Calculated properties

According to GGA-PBEsol, the H-vacancy pair (H_i–V_Ta) in TaSi2 [P6222, #180] (remark: not checked against measurements) has a formation energy relative to that of H's most stable site (extreme Ta-rich limit, where a native defect costs no energy) of 3.63 eV, a formation energy relative to that of H's most stable site (extreme Si-rich limit, where a native defect costs no energy) of 0.00 eV and a formation energy relative to that of H's most stable site (chemical potentials midway between their two extremes) of 1.56 eV.